Simulation summary

Crystal, Symmetry, Theory, a-axis lattice constant [Å], c-axis length [Å], ρ [g/cm3], Average nearest-neighbor distance [Å], measured
AgGaTe₂, P4̄m2, r2SCAN, 4.334, 6.534, 5.856, 2.691, "AgGaTe2 (chalcopyrite, I-42d): density 6.05 g/cm³ (X-ray)"